[rev-vdW-DF2] MoCl4 on the (110) surface of molybdenum precovered with 7.1 NH species per nm², cell cross-section 1.12 nm^2 (remark: the layer rearranges into a higher form than its reference, and a lower one may exist; it may split as it lands; the layer has a lower arrangement that the search missed; the search may have missed a lower arrangement of the layer): shortest bond from adsorbate Mo to surface Mo = 2.51 Å, minimum adsorbate–surface Cl–Mo distance = 2.54 Å, longest Mo-Cl bond length in the adsorbate = 2.58 Å
[rev-vdW-DF2] MoO(NH)Cl on β-Mo2N(001) with both Mo and N atoms in the terminating layer: shortest bond from adsorbate Mo to surface Mo = 2.75 Å, minimum adsorbate–surface Cl–Mo distance = 2.54 Å, minimum adsorbate–surface N–Mo distance = 2.01 Å, minimum adsorbate–surface O–Mo distance = 2.05 Å, adsorbate Mo–Cl bond length = 2.44 Å, adsorbate Mo–N bond length = 1.88 Å